DFT results

interstitial O at the asymmetric 52.2° grain boundary (3 -4 0)/(2 -11 10) (Σ75) in CsCl-type NiAl, site ranked 45 of 141 from the most stable by a learned potential, 0.81 solute atoms per nm²; RPBE (remark: not checked against measurements; counted from an added atom in the bulk, though it's lower there on a host's site); segregation energy from an interstitial site in bulk NiAl (negative if bound) -0.90 eV